| Crystal | Space group | System | Functional | Result |
|---|---|---|---|---|
| orthorhombic GeS | Pnma | - | derived from AMSET without the carriers' screening of phonons (r²SCAN's bands fitted to HSE06's, with spin-orbit coupling), and from the phonons' Boltzmann equation (r²SCAN+D4) | zT_max (n-type, 300 K, calculated κ_lat) 0.12 |
| ordered MgSiAs0.5P1.5 | C2 | temperature: 300, mass of: As, mass: 207.0 | Boltzmann equation in r²SCAN, with As's mass set to 207 | wave-like tunneling fraction of the lattice thermal conductivity at room temperature from the Boltzmann transport equation in r2SCAN with the mass of one element altered 0.68 %; four-phonon scattering fraction for heat-carrying modes at room temperature from the Boltzmann transport equation with r2SCAN and an altered atomic mass for one element 5.7 %; phonon MFP at 50% κ_L accumulation at room temperature from the r2SCAN BTE with the atomic mass of one element modified 307.6 nm; a-axis lattice thermal conductivity κ_lat at room temperature with mass substitution on one element (r2SCAN, phonon BTE) 13.54 W/m·K; b-direction κ_ph at room temperature from the Peierls–Boltzmann equation at the r²SCAN level, with one element assigned a different atomic mass 12.75 W/m·K; c-axis lattice thermal conductivity at room temperature from the Boltzmann transport equation in r2SCAN with the atomic mass of one element altered 15.14 W/m·K |